| crystal | space group | system | functional | remark | result | experimental value |
|---|---|---|---|---|---|---|
| Sr$_6$TeS$_4$Se | C2/m, #12 | at p = 1 GPa | r2SCAN | - | hole mass (harmonic mean over directions) 0.536 m_e | - |
| CsPbCO3H | P-6m2 | at 1.5 GPa | PBEsol | - | volume 16.9 Å³ per atom | - |
| Pt$_7$Al | Fm$\bar{3}$m, #225 | - | HSE06 | - | theoretical band gap 0.00 eV | - |
| PtCoCu$_6$ | P4/mmm, #123 | +1.6% equibiaxial strain in (001) | LDA | - | density of states within about 0.2 eV of the Fermi level 0.773 states/eV per atom; spin polarisation near the Fermi level -58.31 %; largest spin moment on one atom 1.351 μB | - |
| Au$_8$Zn$_2$Tl | C2/m, #12 | - | PBEsol | without LO-TO splitting | top optical phonon 206 cm⁻¹ | - |
| Sr$_2$Fe$_2$BiSbN | Cm, #8 | - | PBEsol | - | theoretical band gap 0.00 eV | - |
| PSF$_3$ | Pmn2$_1$, #31 | at p = 6 GPa | HSE06+BSE | - | binding energy of the lowest direct exciton 1.887 eV; energy of the lowest bright exciton 4.458 eV; refractive index at 589 nm with excitons 1.739 | - |
| Na$_2$HCl | P4/mmm, #123 | - | r2SCAN | - | elastic constant C13 9.89 GPa; elastic constant C33 56.38 GPa; elastic constant C44 14.34 GPa; Poisson's ratio (Hill average) 0.219; longitudinal speed of sound in a polycrystal 5.293 km/s; transverse speed of sound in a polycrystal 3.176 km/s | - |
| U$_2$TlSe$_6$ | Immm, #71 | +2.4% equibiaxial strain in (001) | CHGNet 0.3.0 (machine-learned potential) | doubtful: it relaxed to a cell whose proportions differ from the given one's by over 8% | energy relative to the unstrained cell 2.271 meV/atom; mean in-plane stress, positive in tension 0.647 GPa | - |
| HfTiMoS6 | R3 | - | rVV10 | - | density of states within about 0.2 eV of the Fermi level 0.450 states/eV per atom; spin polarisation near the Fermi level 53.25 %; largest spin moment on one atom 1.283 μB | - |
| tetragonal Mo$_2$N | - | [110], [001] shear strain component = +2.4% | rMGGAC | - | theoretical band gap 0.00 eV | unstrained Mo2N (phase not stated): band gap = 0 eV (a metal, no gap) |
| V$_2$Pt$_3$ | Cmcm, #63 | - | r2SCAN | - | density 15.96 g/cm³; mean distance to the nearest neighbour 2.644 Å; lattice constant a 13.65 Å; lattice constant b 4.762 Å; lattice constant c 4.401 Å; mean distance from the Pt site to its 12 nearest neighbours 2.728 Å | - |
| YCo5 | P6/mmm | +2% uniaxial strain along [11-20] | SevenNet-0 (machine-learned potential) | - | energy relative to the unstrained cell 1.798 meV/atom; uniaxial stress, positive in tension 2.042 GPa | - |
| KCuBi2O2Se2 | P-4m2 | - | r2SCAN | doubtful | hole mass (harmonic mean over directions) 0.894 m_e | - |
| Ag$_9$Cu | P4/m, #83 | +3% equibiaxial strain in (100) | GFN1-xTB (tight binding) | - | energy relative to the unstrained cell 7.740 meV/atom; mean in-plane stress, positive in tension 1.925 GPa | - |
| PoBiBr | P3m1, #156 | - | r²SCAN+D3(BJ) | - | volume 35.8 Å³ per atom | - |
| Mn2RuGaN | P4/mmm | - | rMS-RPBEl | - | energy of formation -0.13 eV per atom | - |
| Rb$_2$LiCrH$_6$ | P$\bar{3}$m1, #164 | - | HSE06 | - | theoretical band gap 4.79 eV | - |
| Sc$_5$GaN$_6$ | C2/m, #12 | - | PBE0-1/3 | - | theoretical band gap 2.85 eV | - |
| H$_6$NiO$_3$F$_3$ | R3m, #160 | - | PBEsol | doubtful | lattice constant a 7.028 Å; lattice constant c 7.411 Å | - |
| Cd$_3$ZnS$_3$Te | P3m1, #156 | - | SCAN | doubtful: it includes the strain energy of another functional's geometry | energy of formation -0.68 eV per atom | - |
| TaMo2N3 | R32 | - | PET-MAD-S 1.6 (machine-learned potential) | - | shear modulus (Hill average) 117.8 GPa; Young's modulus (Hill average) 303.1 GPa; elastic constant C11 395.3 GPa; elastic constant C12 161.6 GPa; elastic constant C13 138.3 GPa; elastic constant C33 461.5 GPa | - |
| SnPt4S10 | C2/m | at 3 GPa | HSE06+D3(BJ) | - | theoretical band gap 0.95 eV | - |
| Pt$_3$Ni$_3$PdSi$_2$ | I$\bar{4}$m2, #119 | at p = 6 GPa | r2SCAN | - | lattice constant a 3.728 Å; lattice constant c 18.58 Å; density 11.88 g/cm³; mean distance to the nearest neighbour 2.353 Å; mean distance from the Pd site to its 8 nearest neighbours 2.603 Å | - |